Calculated properties

ZnSr2Te2F2 in P-4m2, tetragonal was studied in DFT (r2SCAN), where its bulk/shear modulus ratio equals 1.83, its longitudinal speed of sound equals 4.04 km/s, its transverse elastic wave velocity v_t equals 2.27 km/s, its mean acoustic wave velocity equals 2.53 km/s, its characteristic Debye temperature Θ equals 261 K and its κ_ph,min equals 0.57 W/mK.
Within r2SCAN+SOC, NiCo2Hf2 in Immm, orthorhombic is found to have a magnetocrystalline anisotropy K of 0.39 MJ/m³ and a magneto-crystalline anisotropy energy E_MCA of 0.089 meV per magnetic atom.
C20H26N4O6 in P-1 was studied in hybrid DFT (HSE06), where its computed smallest valence-to-conduction band separation at the same k-point equals 4.57 eV and its computed electronic band gap E_g with SOC included equals 4.32 eV.
U2NaO2Br6 in Immm, orthorhombic was studied in r2SCAN+rVV10, where its E_hull equals 23 meV/atom, its cohesive energy of the solid equals 4.63 eV/atom, its mass per unit volume equals 5.30 g/cm^3 and its heat of formation with spin-orbit effects included equals -2.123 eV/atom.